DFT results

When an In atom (bonded to 5 O; 3.83 Å from the defect) at an O vacancy holding one H (charge +1; as H on metal; the missing O was bonded to 1 In and 2 Ga; nearest metals Ga at 1.8 Å, In at 1.9 Å, Ga at 2.2 Å, Ga at 3.6 Å and Ga at 3.7 Å) in a-In–Ga–Zn–O with cation ratio In:Ga:Zn = 1:2:1 is calculated with DFT (r2SCAN) (remark: not checked against measurements; a learned potential made the glass; includes a lasting rearrangement of the glass; without the cell's charged background, about 0.2 eV higher per unit of positive charge; with the core hole its sign may differ), the initial-state ΔBE(In 1s) vs. the In mean in the defect-free film is 0.01 eV and the initial-state In 1s core-level shift (CLS) from the same atom's binding energy in the pristine structure is -0.02 eV.
We ran r²SCAN + T-matrix and Boltzmann transport on C_{Al} in B3 AlAs (neutral, 1 unpaired electron, 1e20 defects/cm³, 300 K, relaxation-time approximation) (remark: this method missed its lab check; leaves out scattering by the defect's spin or reorientation; the change in the bonds probably reaches beyond the atoms calculated) and found that its frequency at which the cumulative κ_L reaches 50% of its total is 2.0 THz and its phonon MFP at 50% thermal conductivity accumulation is 250 nm.
We ran rev-vdW-DF2//r²SCAN+rVV10 on the reaction RuO4 → RuO3* + O* at a full inhibitor layer of benzotriazole (bound by benzotriazole → C6H4N3* + ½ H2; 4.7 per nm²), less one molecule per cell, on bare Cu(111) surface (1.48 nm² cell) (remark: not checked against measurements; the inhibitors move aside, over an unknown barrier) and found that its ΔE_r for forming the adsorbed products from the non-interacting reactants is -1.24 eV.
We ran ωB97X-D3(BJ) on gaseous WF2Cl4⁺ (doublet, cation of: tetrachlorodifluorotungsten) and found that its net atomic charge of tungsten in the Hirshfeld scheme is 0.75 e, its partial charge per F atom (Hirshfeld) is -0.11 e, its least positive Hirshfeld partial charge among the chlorine atoms is 0.11 e, its maximum Cl partial atomic charge (Hirshfeld) is 0.12 e, its Hirshfeld atomic spin population of tungsten is 0.01 and its Hirshfeld spin on each F is 0.00.
We ran ωB97M-V//r²SCAN+rVV10 on the reaction Si3H8(g) → SiH(SiH3)2* + H* (dissociative adsorption; SiH(SiH3)2 goes to the Ge atom and H to the Si atom) at the two atoms of one dimer (bare Si and bare Ge) on Si(001)-(2×1):H surface, apart from the reacting sites (2.36 nm² cell) (remark: r2SCAN+rVV10 missed its lab check on barriers) and found that its activation energy with respect to the adsorbed reactant is 0.48 eV, its apparent activation energy (TS relative to the separated reactants) is -0.28 eV, its barrier for the reverse reaction is 2.33 eV and its energetic span of the reaction path (largest rise from any state to a later one) is 0.48 eV.
When the reaction Si2H6(g) → Si2H5* + H* (dissociative adsorption) at two bonded surface atoms (bare Ge and bare Ge) on hydrogen-passivated germanium (110) surface outside the reaction site (1.36 nm² cell) is calculated with transition-state theory on HSE06-D3(BJ)//r²SCAN+rVV10 (remark: r2SCAN+rVV10 missed its lab check on barriers), the lg(r/s⁻¹) per free surface site, gas → TS, 1 Torr, 300 °C is 0.2, the lg(r/s⁻¹) per free surface site, gas → TS, 1 Torr, 400 °C is 0.5, the lg(r/s⁻¹) per free surface site, gas → TS, 1 Torr, 500 °C is 0.7, the log10 k_ads→TS (k in s⁻¹) at 300 °C is 5.8, the log10 k_ads→TS (k in s⁻¹) at 400 °C is 6.7 and the log10 k_ads→TS (k in s⁻¹) at 500 °C is 7.4.
When Rh on Hf's site in monoclinic HfO2 (P21/c) (net spin 1 μB at charge -4 and 0 μB at charge -5) is calculated with DFT (r2SCAN) (remark: one charge is never the lowest (negative U); the host also self-traps holes; such values missed their lab check), the spectral width of the emission at T = 0 K (h⁺ capture, initial q = -5) is 0.41 eV.
We ran B3LYP-D4/C-PCM with no outer waters on aqueous [Co(HO2)(H2O2)(O2)(H2O)3] (octahedral, quintet, ligand bound by 2 O and 1 OH, protonated at O ×2 and coordinated O; ligand, in any protonation state: peroxide) (remark: a ligand is largely a radical, so the oxidation state is only formal) and found that its O-H bond distance (most positive H) is 0.971 Å, its vibrational ZPE is 327.3 kJ/mol and its CN of Co is 6.
We ran r²SCAN+rVV10 on a top Al atom (originally bonded to 2 O and 2 F) carrying 1 CO on F-covered amorphous Al2O3 (7.2 F atoms/nm²) (1.11 nm² cell) (remark: a state may be metastable; one patch of a glass that a learned potential made; the surface is metastable, as it has a lower form) and found that its Bader atomic charge of Al is 2.60 e, its total Bader charge of the ligands is 0.01 e, its Al atom outward displacement is -1.14 Å, its shortest Al-surface bond distance, d_min is 1.81 Å and its number of bonds still linking the Al atom to the surface is 5.
When a nearest-neighbor Ge_{Si}–H_{i} pair in diamond cubic Si (net spin 1 μB at charge 0 and 0 μB at charge -1, in a metastable form at charge 0) is calculated with DD-r²SCAN + one-dimensional multiphonon theory with HSE06 coupling (remark: one charge is never the lowest (negative U); from an extrapolated curve; other routes probably dominate; near or past the s-wave limit, so it only shows fast capture; such values missed their lab check badly, and real capture can be far faster), the hole capture cross-section σ_p at 300 K via direct multiphonon emission, defect charge q = -1 before capture is 4.4e-16 cm².
When triethylaluminium adsorbed on bare W(110) (1.13 nm² cell) is calculated with r²SCAN+rVV10 (remark: a lower, reacted state exists), the change in the cell's dipole moment on adsorption (positive if its positive end points outward) is 0.69 e Å, the ΔΦ is -1.10 eV, the zero-point energy (ZPE) contribution to the adsorption energy is -0.05 eV and the entropy change on adsorption (harmonic approximation, 250 °C, 1 bar) is -229 J/(mol K).
We ran rev-vdW-DF2 on the reaction Nb(CH3NCH2)(N(CH3)2)* → Nb(N(CH3)2)* + CH3NCH2* on Si-terminated NbSi2(10-12) (remark: this method puts whole depositions too far uphill) and found that its ΔE of reaction with adsorbates at infinite separation is 0.15 eV.
We ran ωB97M-V/SMD//B3LYP-D4 on the SiH(NH2)2–NHSiH3 + HF/H3O⁺ reaction in water (Si–N cleavage, cluster model of H-rich nitride or polysilazane) (3 further explicit waters, etchant at 1 mol/L, its parts already together, associative path) (remark: this method missed its lab check) and found that its electronic energy ΔE of the prereaction complex referenced to the free reactants is -94.7 kJ/mol, its ΔE_elec of TS1 (Si–F formation, 4 H transfers) vs. separated reactants is -90.0 kJ/mol, its first-intermediate (adduct) electronic energy relative to the free reactants is -186.9 kJ/mol, its E_el(TS2, Si–O forming) − E_el(separated reactants) is -159.7 kJ/mol, its INT2 (adduct) electronic energy relative to infinitely separated reactants is -187.1 kJ/mol and its ΔE_elec of the third TS (3 H transfers) relative to the isolated reactants is -160.1 kJ/mol.
When an O atom (bonded to 2 In and 1 Ga at 1.85 to 2.20 Å) in a-In–Ga–Zn–O with cation ratio In:Ga:Zn = 3:1:2 (defect-free, quenched sample 3) is calculated with r²SCAN with semicore states (remark: such values missed their lab check; a learned potential made the glass), the electric quadrupole coupling constant C_Q of the O-17 nucleus is 5.05 MHz.
We ran HSE06 ΔSCF on an O atom (bonded to 1 Si at 1.63 Å and 1 Hf at 1.99 Å with an angle of 103°; 2.2 Å from the defect's centre; 0.5 Å into the amorphous SiO2 from the interface) at interstitial H (charge -1; 1.3 Å into the amorphous SiO2 from the interface) in a stack of monoclinic HfO2(001) on amorphous SiO2 (remark: atoms' shifts narrowly missed their lab check; one small model of the interface; includes this model's interface dipole; not converged with the cell's size) and found that its O 1s core-electron binding energy (CEBE) minus its mean inside the monoclinic HfO2 without the defect is -1.06 eV.
When one H sitting in an O vacancy of amorphous Ga-Zn oxide having Ga:Zn = 5:1 (charge 0, with H bonded to Zn at 1.73 Å, Ga at 1.81 Å, and 2.55 Å from the nearest O) is calculated with DFT (r2SCAN) (remark: a learned potential made the glass), the net charge on H by Bader partitioning is -0.40 e.